Calculated properties

crystal & system & method & remark & result \\
\hline
[Cu(CH2N5)2(OH)(H2O)2]− in water & square pyramidal, doublet, ligand bound by 2 ring N; ligand, in any protonation state: 5-aminotetrazolate & ωB97M-V/SMD//B3LYP-D4 with no outer waters & - & HOMO eigenvalue -8.576 eV; E_LUMO (possibly a diffuse state) 0.013 eV; ΔG_solv (implicit solvent) -279.7 kJ mol⁻¹; dipole moment about the center of mass 3.28 D \\
hydroxylated α-cristobalite SiO2(101) (single silanols, 4.9 OH/nm²) & band of the Si-O stretch of OH bonded to Si (mixed with the bend of OH bonded to Si; motion of the slab's own bonds; 6 modes per cell) at the reacting site before the step O-H* + Mo(NMe2)4 → O-Mo(NMe2)3* + HNMe2, slab model with a cell area of 1.6 nm² & r2SCAN+rVV10 & not checked against measurements & IR intensity per cell from the dynamic dipole normal to the surface 480 km/mol \\
gaseous SiOF2 & name: difluorooxosilicon & G0W0@ωB97X-D3(BJ)//ωB97X-D3(BJ) & - & BE of occupied level 7 (levels counted from the highest, degeneracies grouped) 19.3 eV \\
amorphous HfO2 surface with an initial OH density of 6.7 nm⁻², after uptake of 6.7 HCl nm⁻² & removal of one surface atom as H2O(g), in-plane supercell area: 1.20 nm2 & HSE06//r2SCAN+rVV10 & not checked against measurements; a rebuilt layer, which a real surface needn't reach; an upper bound; one patch of a glass that a learned potential made & energy required for removal at the least strongly held site found, any ligands being taken from the surface 0.91 eV \\